Calculated properties

Fr2MnSe2 (Ibam) was studied in r²SCAN+rVV10, where its minimum manganese–selenium bond distance d_min equals 2.55 Å and its minimum francium–selenium bond distance d_min equals 3.64 Å.
In4MgCa5 (P4/mmm, #123) was studied in r²SCAN, where its minimum calcium–indium bond distance d_min equals 3.29 Å and its minimum calcium–magnesium bond distance d_min equals 3.42 Å.